Calculated properties

* hexagonal CsVCl₃ (space group P6₃/mmc, no. 194): HLE17 highest spin magnetic moment among all atomic sites 2.788 μB; vs measured: ordered moment 1.97 μB (CsNiCl3 type, for V)